First-principles data

MgSc2O4 (Pnma)
functional: a learned potential
energy above this phase of the lowest-lying other polymorph found by crystal structure prediction (both optimised with a machine-learned force field): -125 meV atom⁻¹

monoclinic Ag2(BF4)F2 (Pm, no. 6)
functional: a learned potential
energy above this phase of the lowest-lying other polymorph found by crystal structure prediction (both optimised with a machine-learned force field): -77 meV atom⁻¹